First-principles data

crystal, symmetry, system, theory, remark, result
RuCo4Al5, P4/mmm, -, DFT (r2SCAN), -, electronic density of states near the Fermi level (within about 0.2 eV) 0.302 states/eV per atom; arithmetic mean of the Voigt and Reuss shear moduli 135.9 GPa; VRH Young's modulus 332.6 GPa; C11 348.0 GPa; C12 122.3 GPa; C13 126.1 GPa
CaPdSnGe, R3m, on the lattice of CaPdGaGe, DFT (r2SCAN), -, electronic density of states near the Fermi level (within about 0.2 eV) 0.376 states/eV per atom; mean magnitude of the group velocity on the Fermi surface 5.882 10⁵ m/s
orthorhombic CMn2, "Pnnm, orthorhombic", -, PBEsol+SOC, -, electronic density of states near the Fermi level (within about 0.2 eV) 1.201 states/eV per atom; largest on-site spin moment 1.536 μ_B; magnitude of the largest atomic orbital magnetic moment 0.020 μ_B
tetragonal Pd2Si, "I4/mmm, tetragonal", strained +1.12% in shear between [100] and [001], DFT (r2SCAN), -, electronic density of states near the Fermi level (within about 0.2 eV) 0.333 states/eV per atom; E(ε) − E(0) 0.355 meV per atom; shear stress component 0.726 GPa
tetragonal As4Ca2Ir3, "P4mm, tetragonal", +0.75% [001] uniaxial strain, DFT (LDA), doubtful, electronic density of states near the Fermi level (within about 0.2 eV) 0.404 states/eV per atom
A-Ce2O3, -, -4.5% biaxial strain parallel to (11-20), DFT-PBEsol, doubtful, electronic density of states near the Fermi level (within about 0.2 eV) 1.607 states/eV per atom
TiNbBi, P4/nmm, -, DFT (r2SCAN), -, electronic density of states near the Fermi level (within about 0.2 eV) 0.491 states/eV per atom
cubic AsFeMn2, "F-43m, cubic", +3% biaxial strain parallel to (110), DFT-PBEsol, doubtful, "electronic density of states near the Fermi level (within about 0.2 eV) 0.759 states/eV per atom; mean magnitude of the group velocity on the Fermi surface 1.647 10⁵ m/s; spin polarization near the Fermi level 96.38 %; largest on-site spin moment 2.674 μ_B; E_MCA (positive: easy axis, negative: easy plane) 0.008 meV per atom; volumetric magnetocrystalline anisotropy Kmc (positive for easy axis, negative for easy plane) 0.117 MJ/m³"
Au6InSb, Pmm2, -, DFT-PBEsol, "doubtful: the k-mesh, or the interpolation on it, may be too coarse", electronic density of states near the Fermi level (within about 0.2 eV) 0.307 states/eV per atom
orthorhombic CoCu3Pt2, "Pmmm, orthorhombic", +1% biaxial strain parallel to (001), WC, -, electronic density of states near the Fermi level (within about 0.2 eV) 0.715 states/eV per atom; spin polarization near the Fermi level -48.95 %; largest on-site spin moment 1.891 μ_B
VMo2Se2Te4, P3m1, on the lattice of HfMo2Se2Te4, rVV10, -, electronic density of states near the Fermi level (within about 0.2 eV) 0.256 states/eV per atom; spin polarization near the Fermi level 37.12 %; largest on-site spin moment 1.228 μ_B
hexagonal AsAuSr, "P-6m2, hexagonal", +2.4% biaxial strain parallel to (0001), LAK, -, electronic density of states near the Fermi level (within about 0.2 eV) 0.033 states/eV per atom
tetragonal AlWZr2, "P4/mmm, tetragonal", -, DFT-PBEsol, -, electronic density of states near the Fermi level (within about 0.2 eV) 0.573 states/eV per atom; mean magnitude of the group velocity on the Fermi surface 4.365 10⁵ m/s; arithmetic mean of the Voigt and Reuss shear moduli 60.37 GPa; VRH Young's modulus 157.9 GPa; C11 214.8 GPa; C12 111.1 GPa
tetragonal LaSb, "P4/mmm, tetragonal", -, SCAN, doubtful, electronic density of states near the Fermi level (within about 0.2 eV) 0.401 states/eV per atom; mean magnitude of the group velocity on the Fermi surface 3.749 10⁵ m/s
mitrofanovite Pt3Te4, "R-3m, rhombohedral", P = 1 GPa, LAK, -, electronic density of states near the Fermi level (within about 0.2 eV) 0.297 states/eV per atom
orthorhombic CoGe2Y, "Cmcm, orthorhombic", -, DFT (r2SCAN), -, electronic density of states near the Fermi level (within about 0.2 eV) 0.442 states/eV per atom; arithmetic mean of the Voigt and Reuss shear moduli 41.62 GPa; VRH Young's modulus 111.4 GPa; Poisson's ratio (Hill) 0.338; polycrystalline longitudinal sound velocity 4.945 km/s; polycrystalline transverse sound velocity 2.448 km/s
tetragonal N2NbTa3Zr2, "P4mm, tetragonal", +0.8% biaxial strain parallel to (001), r2SCAN+SOC, -, electronic density of states near the Fermi level (within about 0.2 eV) 0.613 states/eV per atom; E(ε) − E(0) 1.908 meV per atom; mean in-plane stress σ∥ (positive = tensile) 2.419 GPa
orthorhombic Ag2Ta, "Immm, orthorhombic", -, DFT (r2SCAN), doubtful, electronic density of states near the Fermi level (within about 0.2 eV) 0.292 states/eV per atom
NbTa4PtAl2, Pm, on the lattice of NbMo4PtAl2, hybrid DFT (HSE06), -, electronic density of states near the Fermi level (within about 0.2 eV) 0.339 states/eV per atom
Co2Ag2Ir3, Cm, -1.6% biaxial strain in the (001) plane, DFT (r2SCAN), -, electronic density of states near the Fermi level (within about 0.2 eV) 0.719 states/eV per atom; spin polarization near the Fermi level -35.80 %; largest on-site spin moment 2.098 μ_B
orthorhombic Cd2O5Sr3, "Immm, orthorhombic", lattice parameters set to Sr3Cu2O5 values, DFT-PBEsol, -, electronic density of states near the Fermi level (within about 0.2 eV) 0.170 states/eV per atom
orthorhombic PRu, "Pnma, orthorhombic", -, vdW-DF3-opt2, -, electronic density of states near the Fermi level (within about 0.2 eV) 0.559 states/eV per atom
InAl3Se2Te4, Imm2, on the lattice of InSb3Se2Te4, DFT (r2SCAN), "doubtful: a control may not isolate what it is meant to, or may not be quite as described", electronic density of states near the Fermi level (within about 0.2 eV) 0.457 states/eV per atom
tetragonal Au2LaLi2, "I4/mmm, tetragonal", +1.6% biaxial strain parallel to (001), hybrid DFT (HSE06), -, electronic density of states near the Fermi level (within about 0.2 eV) 0.457 states/eV per atom